Computed values

P63mc ZnS(10-10) [4H polytype] on F-43m AlAs(110) / r²SCAN+rVV10 / work per unit area to separate the interface into two free surfaces: 0.53 J/m^2 / smallest cross-interface atomic separation: 2.34 Å / interfacial dipole energy: 0.40 eV